ThCr2Si2-type Zn2BaP2
functional: GW (G₀W₀@HSE06)
computed minimum vertical gap between the valence and conduction bands: 1.25 eV
QP weight at the VBM: 0.78
quasiparticle weight at the conduction band minimum: 0.80
computed band-gap energy (incl. SOC): 0.83 eV
computed smallest direct gap including spin–orbit coupling (SOC): 1.24 eV

RhPt3 (I4/mmm)
functional: r²SCAN
second-order elastic constant C11: 339 GPa
second-order elastic constant C12: 215 GPa
second-order elastic constant C13: 210 GPa
second-order elastic constant C33: 330 GPa
second-order elastic constant C44: 115 GPa
second-order elastic constant C66: 118 GPa